Simulation summary

With r2SCAN+SOC, we obtain for p-type conduction in Al2SnO7B2 [#155] (remark: The holes are so heavy that they may hop rather than move in bands, which the calculation assumes) a Seebeck coefficient S at T = 900 K and doping concentration 1e+18 cm⁻³ of 827 uV/K, a Seebeck coefficient S at T = 900 K and doping concentration 1e+19 cm⁻³ of 629 uV/K, a Seebeck coefficient S at T = 900 K and doping concentration 1e+20 cm⁻³ of 430 uV/K and a Seebeck coefficient S at T = 900 K and doping concentration 1e+21 cm⁻³ of 227 uV/K.
Calculations on electrons as charge carriers in Bi2Sr2O7 [#74] with HSE06+SOC yield a Seebeck coefficient S at T = 900 K and doping concentration 1e+18 cm⁻³ of -488 uV/K, a Seebeck coefficient S at T = 900 K and doping concentration 1e+19 cm⁻³ of -292 uV/K and a Seebeck coefficient S at T = 900 K and doping concentration 1e+20 cm⁻³ of -122 uV/K.
Calculations on p-type conduction in SnCu2BaS4 [#5] with HSE06+SOC yield a Seebeck coefficient S at T = 900 K and doping concentration 1e+18 cm⁻³ of 781 uV/K, a Seebeck coefficient S at T = 900 K and doping concentration 1e+19 cm⁻³ of 583 uV/K, a Seebeck coefficient S at T = 900 K and doping concentration 1e+20 cm⁻³ of 384 uV/K and a Seebeck coefficient S at T = 900 K and doping concentration 1e+21 cm⁻³ of 189 uV/K.
Calculations on holes in Hg2ZnS3 [P3m1] with HSE06+SOC yield a Seebeck coefficient S at T = 900 K and doping concentration 1e+18 cm⁻³ of 618 uV/K, a Seebeck coefficient S at T = 900 K and doping concentration 1e+19 cm⁻³ of 485 uV/K, a Seebeck coefficient S at T = 900 K and doping concentration 1e+20 cm⁻³ of 290 uV/K and a Seebeck coefficient S at T = 900 K and doping concentration 1e+21 cm⁻³ of 116 uV/K.
With HSE06+SOC, we obtain for electrons as charge carriers in CuLaBaTe2Se [#63] a Seebeck coefficient S at T = 900 K and doping concentration 1e+18 cm⁻³ of -545 uV/K, a Seebeck coefficient S at T = 900 K and doping concentration 1e+19 cm⁻³ of -350 uV/K and a Seebeck coefficient S at T = 900 K and doping concentration 1e+20 cm⁻³ of -167 uV/K.
With r2SCAN+SOC, we obtain for holes in GeNb3S6 [P63/mcm] (remark: The undoped crystal's own electrons and holes change the coefficient by 10 μV/K or more up to 10²¹ per cm³ at 300 K, up to 10²¹ at 600 K and up to 10²¹ at 900 K, and the second set's often at heavier doping and lower temperature too. Those values hang on the overlap, and on giving electrons and holes the same relaxation time. r2SCAN can close a real gap. HSE06 gives these bands no gap) a Seebeck coefficient S at T = 900 K and doping concentration 1e+18 cm⁻³ of 38 uV/K, a Seebeck coefficient S at T = 900 K and doping concentration 1e+19 cm⁻³ of 37 uV/K, a Seebeck coefficient S at T = 900 K and doping concentration 1e+20 cm⁻³ of 37 uV/K and a Seebeck coefficient S at T = 900 K and doping concentration 1e+21 cm⁻³ of 31 uV/K.
Calculations on electrons as charge carriers in SnAsO4F [#62] with HSE06+SOC yield a Seebeck coefficient S at T = 900 K and doping concentration 1e+18 cm⁻³ of -512 uV/K, a Seebeck coefficient S at T = 900 K and doping concentration 1e+19 cm⁻³ of -316 uV/K and a Seebeck coefficient S at T = 900 K and doping concentration 1e+20 cm⁻³ of -139 uV/K.
With HSE06+SOC, we obtain for electrons in Te2Se [P63mc] a Seebeck coefficient S at T = 900 K and doping concentration 1e+18 cm⁻³ of -77 uV/K, a Seebeck coefficient S at T = 900 K and doping concentration 1e+19 cm⁻³ of -197 uV/K, a Seebeck coefficient S at T = 900 K and doping concentration 1e+20 cm⁻³ of -180 uV/K and a Seebeck coefficient S at T = 900 K and doping concentration 1e+21 cm⁻³ of -71 uV/K.